First-principles data

monoclinic SrCa2(O2)3 [C2]; r2SCAN; density ρ 3.59 g/cm³; decomposition energy (negative if stable) 25 meV/atom; E_coh 4.67 eV per atom